Calculated properties

monoclinic InSb$_3$Te$_6$ (Cm), neutral antimony monovacancy (site 3 of 3), supercell size: 30 atoms
functional: PBE+D3
remark: doubtful
density of states within about 0.4 eV of the Fermi level: 0.441 states/eV per atom